parallel-aligned BN homobilayer undergoing in-plane interlayer translation from Ab Bc to Ab Ca registry, biaxial strain ε = +1%, site order: bottom to top, uppercase = anion by optB86b-vdW (remark: not checked against measurements) => a (fixed at the monolayer value for the given strain) 2.535 Å, electrostatic potential step change (top − bottom, in vacuum) -293.2 mV, switchable 2D polarisation (half the magnitude of the change in vertical dipole per unit area) 1.298 pC/m, second-order 2D elastic constant C11 of a single sheet 271.1 N/m, second-order 2D elastic constant C12 of a single sheet 52.4 N/m
a 5-layer stack of WSe2 in AbA BcB CaC BcB AbA stacking, sites lettered from the bottom, anions in capitals by rev-vdW-DF2 (remark: not checked against measurements) => lattice parameter fixed to that of the isolated monolayer 3.299 Å, interlayer binding energy per van der Waals gap 22.48 meV/Å^2, dipole potential step (upper vacuum relative to lower vacuum) 0.0 mV, vertical 2D polarization (up is positive) 0.000 pC/m
few-layer WS2 (N = 6, stacking order AbA BcB AbA BcB AbA BcB), stacking sequence read from the bottom up, capital letters denote anions by optB86b-vdW (remark: not checked against measurements) => lattice parameter fixed to that of the isolated monolayer 3.168 Å, interlayer binding energy per van der Waals gap 25.13 meV/Å^2, dipole potential step (upper vacuum relative to lower vacuum) -57.4 mV, vertical 2D polarization (up is positive) -0.508 pC/m
a bilayer of α-In2Se3 (fourfold side down) on α-In2Se3 (fourfold side up) sliding from AcBbA BcCaB to AcBbA CaAbC stacking, at -4% biaxial strain, sites lettered from the bottom, anions in capitals by rev-vdW-DF2 (remark: not checked against measurements; a layer's own planes slip at some shifts, so it may keep its form only by symmetry) => a (fixed at the monolayer value for the given strain) 3.894 Å, electrostatic potential step change (top − bottom, in vacuum) 33.5 mV, switchable 2D polarisation (half the magnitude of the change in vertical dipole per unit area) 0.148 pC/m
a 4-layer stack of MoS2 in AbA BcB CaC AbA stacking, sites lettered from the bottom, anions in capitals by r2SCAN+rVV10 => lattice parameter fixed to that of the isolated monolayer 3.171 Å, dipole potential step (upper vacuum relative to lower vacuum) -166.9 mV, vertical 2D polarization (up is positive) -1.478 pC/m
an 8-layer stack of H-MoTe2 in AbA BcB CaC AbA BcB CaC AbA BcB stacking, sites lettered from the bottom, anions in capitals by optB86b-vdW (remark: not checked against measurements) => lattice parameter fixed to that of the isolated monolayer 3.518 Å, interlayer binding energy per van der Waals gap 24.98 meV/Å^2, dipole potential step (upper vacuum relative to lower vacuum) -395.0 mV, vertical 2D polarization (up is positive) -3.497 pC/m
AbA CaC AcA-stacked MoS2/WS2/MoS2 heterotrilayer (bottom layer first), bottom-up stacking notation, uppercase anions, strained into a commensurate 1×1 cell by LDA (remark: not checked against measurements) => lattice const. 3.124 Å, dipole potential step (upper vacuum relative to lower vacuum) 82.3 mV, vertical 2D polarization (up is positive) 0.729 pC/m
a parallel bilayer of InSe sliding from AbbA BccB to AbbA CaaC stacking, at -1% biaxial strain, sites lettered from the bottom, anions in capitals by r2SCAN+rVV10 (remark: not checked against measurements) => a (fixed at the monolayer value for the given strain) 3.965 Å, electrostatic potential step change (top − bottom, in vacuum) 9.0 mV, switchable 2D polarisation (half the magnitude of the change in vertical dipole per unit area) 0.040 pC/m, binding energy between the layers 14.82 meV/Å^2, sliding activation barrier Ea 17.55 meV per unit cell, areal sliding energy barrier 1.289 meV/Å^2